Calculated properties

compound, symmetry, method, formation energy [eV per atom]
LaLuCu2Ni2, P-3m1, PET-OMat-S (machine-learned potential), -0.31